Simulation summary

r²SCAN+rVV10 shifted to the HSE06 gap predicts that Pb$_3$Po$_2$Br$_2$ (C2/m, no. 12) has a direct absorption at 589 nm of 25 per μm and an efficiency of an ideal solar cell 0.5 μm thick by direct absorption of 26.8 %.

r²SCAN+rVV10 shifted to the HSE06 gap predicts that Rb3TbSb2Te6 (C2/m) (remark: 4f levels left out) has a direct absorption at 589 nm of 9.5 per μm.

r²SCAN+rVV10 shifted to the HSE06 gap predicts that C$_{21}$H$_{14}$N$_2$O$_2$ (P$\bar{1}$, no. 2) has a direct absorption at 589 nm of 22 per μm.

r²SCAN shifted to the HSE06 gap+SOC predicts that HfPbK2Te4 (No. 10) has a direct absorption at 589 nm of 25 per μm.

r²SCAN+rVV10 shifted to the HSE06 gap gives K$_2$AuH (Cmcm, no. 63) a direct absorption at 589 nm of 12 per μm.

r²SCAN+rVV10 shifted to the HSE06 gap gives K$_2$Pb$_2$Se$_2$S (C2/m, no. 12) a direct absorption at 589 nm of 4.0 per μm.

r²SCAN+rVV10 shifted to the HSE06 gap gives K$_4$Ru$_2$OCl$_{10}$ (I4/mmm, no. 139) a direct absorption at 589 nm of 44 per μm.